First-principles data

RPBE ΔSCF on r2SCAN+rVV10 geometries gives a surface W atom (bonded to 10 W, and to O and Cl of the adsorbate; 0.1 Å above the adsorbate-free surface's top heavy atom) beside reacted MoOCl4 (split into Cl2Mo (on W), O (on W) and 2 × Cl (on W)) on bare W(110) surface (θ = 0.88 nm⁻²) (remark: its lab check passed, but had no case like this; other products may be lower) a BE(W 4f7/2) relative to the Fermi edge with single-line experimental calibration of 31.39 eV and a W 4f7/2 relative binding energy (substrate line set to zero) of 0.00 eV.

r2SCAN predicts that one oxygen atom introduced into the amorphous Ta₅₀Si₂₀N₃₀ structure (averaged over structural models) (remark: not checked against measurements; the glass itself settled at a site, which makes this unsure; a learned potential made the glass) has a zero-point correction to the solution energy at the most stable site (from triplet O2 gas) of 0.03 eV and a zero-point correction to the activation energy of diffusion of -0.01 eV.